DFT results

| Crystal | Space group | System | Functional | Remark | Mean lattice thermal conductivity at 300 K by the Boltzmann equation in r2SCAN [W/(m K)] | Lattice thermal conductivity in its worst direction at 300 K by the Boltzmann equation in r2SCAN [W/(m K)] | Ratio of the best direction's lattice thermal conductivity to the worst's at 300 K by the Boltzmann equation in r2SCAN |
|---|---|---|---|---|---|---|---|
| LiAgV2Te3 | P63mc | temperature: 300 | Boltzmann equation in r2SCAN | without scattering by spins | 1.39 | 1.37 | 1.02 |